When a surface Cu atom (bonded to 9 Cu, and to I of the adsorbate; level with the adsorbate-free surface's top heavy atom; one of 3 alike) beside adsorbed atomic I on bare Cu(111) (coverage 1.14 per nm²) is calculated with r2SCAN on r2SCAN+rVV10 geometries, the ground-state partial charge on Cu from Bader analysis is 0.06 e and the final-state Bader charge of Cu, including the core-hole charge is 0.56 e.